DFT results

At the ωB97X-D3(BJ) level, the gas-phase reaction CoCp(CO)2 + SiH(OSiH3)3 → CoH(CO)2 + Si(OSiH3)3(cyclo[CHCHCHCHCH]) (second reactant: a molecular model of a hydride; surface modeled: silica) shows a new Co–H bond length in the first product of 1.58 Å, a BO_Mayer(Co–H) of the new bond in product 1 of 0.88, a first product's Hirshfeld charge on cobalt of 0.10 e, an interatomic distance R(Si-C) of the newly created bond in the second product of 1.87 Å, a Mayer's bond order for the new silicon-carbon bond in the second-listed product of 0.98 and a q(Si) (Hirshfeld, reaction site, second product) of 0.56 e.